First-principles data

| formula | space group | case | method | result |
|---|---|---|---|---|
| ZnAl₂SnN₄ | I4̄ | - | MACE-MPA-0 (machine-learned potential) | lowest ω_opt(Γ) (< 0 if imaginary) 163.7 cm-1 |
| VRuCoSi3 | R3m | -2% biaxial strain in the (0001) plane | DFT-PBEsol | lowest ω_opt(Γ) (< 0 if imaginary) 162.9 cm-1 |
| MoIrGe | F4̄3m | - | HISS+SOC | lowest ω_opt(Γ) (< 0 if imaginary) 211.2 cm-1 |
| BaCe₂Se₃ | P3̄m1 | - | DFT-PBEsol | lowest ω_opt(Γ) (< 0 if imaginary) 78.72 cm-1 |
| Ni2Si3 | P63/mmc | - | AM05 | lowest ω_opt(Γ) (< 0 if imaginary) 104.5 cm-1 |
| K₂AlO₂F | P3̄m1 | - | DFT-PBEsol | lowest ω_opt(Γ) (< 0 if imaginary) 115.1 cm-1 |
| HfCoNiSi3 | R3m | - | DFT-PBEsol | lowest ω_opt(Γ) (< 0 if imaginary) 112.4 cm-1 |
| CuAl | P6/mmm | on the lattice of NiAl | DFT-PBEsol | lowest ω_opt(Γ) (< 0 if imaginary) 47.71 cm-1 |
| Rb₂Cu₂HfS₄ | C222 | +3% strain along [001], no Poisson relaxation | DFT-r2SCAN | lowest ω_opt(Γ) (< 0 if imaginary) 48.82 cm-1 |
| Co₂NiSn₂ | R3m | - | DFT-r2SCAN | lowest ω_opt(Γ) (< 0 if imaginary) 95.17 cm-1 |
| TaNbMoP3 | R3 | - | DFT-r2SCAN | lowest ω_opt(Γ) (< 0 if imaginary) 168.2 cm-1 |
| Zn2HgPI3 | Pm | - | PET-OMAD-S (machine-learned potential) | lowest ω_opt(Γ) (< 0 if imaginary) 27.76 cm-1 |
| BCl₃ | P6₃/m | under 2 GPa pressure | PBEsol+D3 | lowest ω_opt(Γ) (< 0 if imaginary) 69.16 cm-1 |
| Mg₂La₂Cu₂Si₃Ge | C2 | - | DFT-r2SCAN | lowest ω_opt(Γ) (< 0 if imaginary) 79.38 cm-1 |
| SnCuGe | F4̄3m | - | AM05 | lowest ω_opt(Γ) (< 0 if imaginary) 122.5 cm-1 |
| MgSbS | Pmn2₁ | - | DFT-PBEsol | lowest ω_opt(Γ) (< 0 if imaginary) 41.34 cm-1 |
| HfNbC₂ | Pmmn | - | PET-OMAD-S (machine-learned potential) | lowest ω_opt(Γ) (< 0 if imaginary) 126.5 cm-1 |
| Hf₂Mo₃Pt | R3̄m | - | DFT-r2SCAN | lowest ω_opt(Γ) (< 0 if imaginary) 83.05 cm-1 |
| Li₂MgSnSe₄ | I4̄ | - | DFT-HSE06 | lowest ω_opt(Γ) (< 0 if imaginary) 71.16 cm-1 |
| MnFeZn₄ | P4/mmm | - | HISS | lowest ω_opt(Γ) (< 0 if imaginary) 81.95 cm-1 |
| SrO₃ | Aea2 | - | DFT-PBEsol | lowest ω_opt(Γ) (< 0 if imaginary) 58.28 cm-1; relative permittivity εr (electronic contribution, averaged over directions) 3.103; n_avg (long-wavelength limit, mean over directions) 1.762 |
| Cs4AuHCl2 | P2/m | +1% uniaxial strain along [010] | PET-MAD-S 1.6 (machine-learned potential) | lowest ω_opt(Γ) (< 0 if imaginary) 24.59 cm-1 |
| Sc4PdNi2Cu | R-3m | +0.5% biaxial strain in the (10-10) plane | MACE-MPA-0 (machine-learned potential) | lowest ω_opt(Γ) (< 0 if imaginary) 71.10 cm-1 |
| CaAuZn2Si | I4mm | -3.6% uniaxial strain along [100], other dimensions held | DFT-PBEsol | lowest ω_opt(Γ) (< 0 if imaginary) 87.42 cm-1 |